Within r2SCAN, monoclinic Al8N4P2SbAs (#8) is found to have a mean density of states in a window of roughly ±0.4 eV centred on EF of 0.157 states/eV per atom.
Within PBEsol, orthorhombic CdSiAs2 (#38) is found to have a mean density of states in a window of roughly ±0.4 eV centred on EF of 0.264 states/eV per atom and an energy per atom referenced to the I-42d atomic arrangement of 130.9 meV per atom.
trigonal ordered Hf0.5Zr0.5Ni2 (#164) was studied in PBEsol, where its mean density of states in a window of roughly ±0.4 eV centred on EF equals 0.978 states/eV per atom.
triclinic Nb3VAu2 (#2) was studied in HISS, where its mean density of states in a window of roughly ±0.4 eV centred on EF equals 0.486 states/eV per atom.
orthorhombic Sc8Mn3SnN2 (#38) was studied in PBEsol, where its mean density of states in a window of roughly ±0.4 eV centred on EF equals 1.049 states/eV per atom, its degree of spin polarisation around EF equals -29.70 % and its largest local spin magnetic moment μ_spin equals 3.490 Bohr magnetons.
trigonal NbMo2Si3C6 (#156) was studied in LDA, where its mean density of states in a window of roughly ±0.4 eV centred on EF equals 0.432 states/eV per atom.
Within optPBE-vdW, monoclinic Au2SnBi (#8) (remark: doubtful) is found to have a mean density of states in a window of roughly ±0.4 eV centred on EF of 0.392 states/eV per atom.
Within PBEsol, orthorhombic Co9Cu5 (#38) (+3.6% biaxial strain in the (001) plane, other dimensions held) is found to have a mean density of states in a window of roughly ±0.4 eV centred on EF of 1.038 states/eV per atom, a degree of spin polarisation around EF of -65.83 %, a largest local spin magnetic moment μ_spin of 1.643 Bohr magnetons and an average in-plane stress (σxx + σyy)/2 (tensile > 0) of 14.41 GPa.